r2SCAN+U run on barium yttrium iron oxide BaYFeO4 in Pnma finished: nearest neighbours (Fe–O) = 1.86 Å, nearest neighbours (Y–O) = 2.24 Å, nearest neighbours (Ba–O) = 2.71 Å
DFT-r2SCAN run on YFeBC in P4/nmm finished: interband ε2 (3 eV) = 11, interband ε2 (5 eV) = 5.0
r2SCAN+rVV10 run on palladium gold bismuth antimonide PdAu2Bi2Sb2 in C2/m finished: unscreened plasma energy of free electrons = 5.40 eV, least unscreened plasma energy over polarisations = 4.90 eV, lowest plasmon = 14.40 eV, plasmonic quality −ε1/ε2 at 633 nm = 0.43, sunlight absorbed by an opaque piece = 31 %, daylight through a 10 nm film = 19 %
DFT-r2SCAN run on cesium zinc phosphide CsZn4P3 in P4/mmm finished: elastic constant (C11) = 113 GPa, elastic constant (C12) = 16.7 GPa, elastic constant (C13) = 20.8 GPa, elastic constant (C33) = 62.3 GPa, elastic constant (C44) = 22.6 GPa, elastic constant (C66) = 25.3 GPa
DFT-r2SCAN run on niobium rhodium carbide Nb3RhC in Cmcm finished: states at the Fermi level per eV per atom of its element (Nb 4d) = 0.89, states at the Fermi level per eV per atom of its element (Rh 4d) = 0.69, states at the Fermi level per eV per atom of its element (C 2p) = 0.081
DFT-r2SCAN run on CaAuInGa intermetallic in Amm2 finished: states at Fermi level with spin-orbit coupling = 0.27 per eV per atom
DFT-r2SCAN run on sodium protactinium neptunium oxide Na2PaNpO6 in P21/c finished: electron mass (at 14° from a) = 47 m_e
r2SCAN+U run on titanium tantalum oxide TiTa2O6 in P42/mnm finished: electrons per atom (filled shells, Ti 3d) = 2.3, band centre from the valence band top (filled shells, Ti 3d) = -2.05 eV, electrons per atom (filled shells, Ta 5d) = 2.3, band centre from the valence band top (filled shells, Ta 5d) = -7.01 eV, electrons per atom (filled shells, O 2p) = 4.9, band centre from the valence band top (filled shells, O 2p) = -5.82 eV
r2SCAN+U+rVV10 run on cesium lead iron chloride CsPbFe2Cl8 in P-1 finished: mean Bader basin volume (Cs) = 38.5 Å³, mean Bader basin volume (Pb) = 24.2 Å³, mean Bader basin volume (Fe) = 12.2 Å³, mean Bader basin volume (Cl) = 33.0 Å³
DFT-HSE06 run on Cs2CuCl3 in C2/c finished: calculated band gap = 4.3 eV
r2SCAN+U+rVV10 run on rubidium thallium copper chloride RbTl2CuCl5 in I422 finished: formation energy = -1.3 eV/atom
DFT-r2SCAN run on ZrTa3 in Cmmm finished: states at Fermi level with spin-orbit coupling = 1.38 per eV per atom, cohesive energy with spin-orbit coupling = 6.94 eV/atom